{"formula": "cubic perovskite BaFeO3", "xc": "r²SCAN", "density of states within about 0.4 eV of the Fermi level [states/eV per atom]": 0.158, "largest spin moment on one atom [μB]": 3.405}
{"formula": "C1 Pb8 Si7", "sg": "#160", "xc": "GGA-PBEsol", "density of states within about 0.4 eV of the Fermi level [states/eV per atom]": 0.234, "shear modulus (Hill average) [GPa]": 20.30, "Young's modulus (Hill average) [GPa]": 53.50, "elastic constant C11 [GPa]": 78.31, "elastic constant C12 [GPa]": 31.34, "elastic constant C13 [GPa]": 33.10}
{"formula": "Nb1 Ta5", "sg": "#65", "xc": "DFT-LDA", "density of states within about 0.4 eV of the Fermi level [states/eV per atom]": 1.377}
{"formula": "MnSb2", "sg": "I4/mcm", "xc": "GGA-PBEsol", "density of states within about 0.4 eV of the Fermi level [states/eV per atom]": 0.648, "spin polarisation near the Fermi level [%]": -5.71, "shear modulus (Hill average) [GPa]": 31.39, "Young's modulus (Hill average) [GPa]": 82.01, "elastic constant C11 [GPa]": 134.2, "elastic constant C12 [GPa]": 25.86}
{"formula": "Ge1 Ta1 V1", "sg": "#129", "xc": "TM", "density of states within about 0.4 eV of the Fermi level [states/eV per atom]": 0.575}
{"formula": "Sn1 Zr2", "sg": "#129", "xc": "GGA-PBEsol", "density of states within about 0.4 eV of the Fermi level [states/eV per atom]": 0.798, "highest zone-centre vibration of the computed cell [cm⁻¹]": 235.0}
{"formula": "C7Si9", "sg": "R3m", "xc": "SG4", "density of states within about 0.4 eV of the Fermi level [states/eV per atom]": 0.229}
{"formula": "Co4 Ge4 Zr3", "sg": "#71", "case": "biaxially strained by -2.4% in the (001) plane", "xc": "SCAN+rVV10", "density of states within about 0.4 eV of the Fermi level [states/eV per atom]": 0.616}
{"formula": "In3 Pd3 Pt3 Sc2 Zr1", "sg": "#44", "case": "biaxially strained by +2% in the (100) plane", "xc": "r²SCAN", "density of states within about 0.4 eV of the Fermi level [states/eV per atom]": 0.495, "energy relative to the unstrained cell [meV/atom]": 9.183, "mean in-plane stress, positive in tension [GPa]": 3.981}
{"formula": "Ge2 Ni1 Ru1 Sr1", "sg": "#22", "xc": "GGA-PBEsol", "density of states within about 0.4 eV of the Fermi level [states/eV per atom]": 0.448}
{"formula": "Au2 Cr1 Pd1", "sg": "#123", "xc": "GGA-PBEsol", "density of states within about 0.4 eV of the Fermi level [states/eV per atom]": 0.670, "spin polarisation near the Fermi level [%]": 80.34, "largest spin moment on one atom [μB]": 3.588}
{"formula": "Al2 As2 Ga1 N1", "sg": "#8", "xc": "GGA-PBEsol", "remark": "doubtful: it relaxed to a cell whose proportions differ from the given one's by over 8%", "density of states within about 0.4 eV of the Fermi level [states/eV per atom]": 0.108}
{"formula": "Os7 Re1", "sg": "#187", "xc": "GGA-PBEsol", "density of states within about 0.4 eV of the Fermi level [states/eV per atom]": 0.565, "shear modulus (Hill average) [GPa]": 281.1, "Young's modulus (Hill average) [GPa]": 695.3, "highest zone-centre vibration of the computed cell [cm⁻¹]": 218.9, "energy of mixing from Re and Os in the P63/mmc structure [meV/atom]": -43.03, "Poisson's ratio (Hill average)": 0.237}
{"formula": "CuO (copper(II) oxide)", "sg": "#29", "case": "fixed SnO cell", "xc": "rVV10", "density of states within about 0.4 eV of the Fermi level [states/eV per atom]": 0.875, "spin polarisation near the Fermi level [%]": -4.23, "largest spin moment on one atom [μB]": 0.206, "experiment": "unstrained CuO (phase not stated): ordered moment 0.68 μB (for Cu, very low temperature)"}
{"formula": "Y3SnSb4", "sg": "Pm-3m", "xc": "DFT-LDA", "density of states within about 0.4 eV of the Fermi level [states/eV per atom]": 0.344}
{"formula": "In5GaAs3Bi3", "sg": "P3m1", "xc": "r²SCAN", "density of states within about 0.4 eV of the Fermi level [states/eV per atom]": 0.099}
{"formula": "Ba1 P2 Rh1 Ti1", "sg": "#22", "xc": "r2SCAN+SOC", "density of states within about 0.4 eV of the Fermi level [states/eV per atom]": 0.430}
{"formula": "Pd1 Pt2 V1", "sg": "#123", "xc": "optB86b-vdW+SOC", "density of states within about 0.4 eV of the Fermi level [states/eV per atom]": 1.045, "largest spin moment on one atom [μB]": 1.326, "largest orbital moment on one atom, in size [μB]": 0.042}
{"formula": "Hf1 Mo1 S8 Ti2", "sg": "#156", "xc": "r2SCAN+rVV10", "density of states within about 0.4 eV of the Fermi level [states/eV per atom]": 0.265}
{"formula": "Ga1 Hf3 Ni6 Zn2", "sg": "#71", "xc": "vdW-DF-cx", "density of states within about 0.4 eV of the Fermi level [states/eV per atom]": 0.670}
{"formula": "Ag1 In1 La6 Zn4", "sg": "#139", "xc": "GGA-PBEsol", "density of states within about 0.4 eV of the Fermi level [states/eV per atom]": 0.960}
{"formula": "lautite (CuAsS)", "xc": "TM", "density of states within about 0.4 eV of the Fermi level [states/eV per atom]": 0.093}
{"formula": "CuS (cupric sulfide)", "sg": "#186", "xc": "SCAN", "density of states within about 0.4 eV of the Fermi level [states/eV per atom]": 0.771}
{"formula": "As1 Ga2 In2 N3", "sg": "#6", "xc": "GGA-PBEsol", "density of states within about 0.4 eV of the Fermi level [states/eV per atom]": 0.126, "shear modulus (Hill average) [GPa]": 45.83, "Young's modulus (Hill average) [GPa]": 121.5, "highest zone-centre vibration of the computed cell [cm⁻¹]": 557.2, "Poisson's ratio (Hill average)": 0.325, "Vickers hardness (empirical estimate) [GPa]": 6.920}
{"formula": "Co1 Cu2 Ni3 Sn2", "sg": "#69", "xc": "rVV10", "density of states within about 0.4 eV of the Fermi level [states/eV per atom]": 0.517}
{"formula": "Co9 Ta1 Ti2", "sg": "#164", "xc": "v2-sregTM", "density of states within about 0.4 eV of the Fermi level [states/eV per atom]": 1.113}
{"formula": "IrAl5", "sg": "I4/mcm", "xc": "GGA-PBEsol", "density of states within about 0.4 eV of the Fermi level [states/eV per atom]": 0.321}
{"formula": "Ca5 Nb1 O6", "sg": "#12", "case": "+2.4% [100] uniaxial strain, lateral dimensions fixed", "xc": "HLE17", "density of states within about 0.4 eV of the Fermi level [states/eV per atom]": 0.558}
{"formula": "CsCl-type LiPd", "xc": "WC", "density of states within about 0.4 eV of the Fermi level [states/eV per atom]": 0.337}
{"formula": "Fe1 Ti4 Zn1", "sg": "#123", "xc": "MS-PBEl", "density of states within about 0.4 eV of the Fermi level [states/eV per atom]": 0.740}
{"formula": "InGa2As3", "sg": "C2/m", "case": "on the lattice of InGa2P3", "xc": "GGA-PBEsol", "density of states within about 0.4 eV of the Fermi level [states/eV per atom]": 0.060}
{"formula": "Ge3Sb4", "sg": "Fd-3m", "xc": "rev-vdW-DF2", "density of states within about 0.4 eV of the Fermi level [states/eV per atom]": 0.708}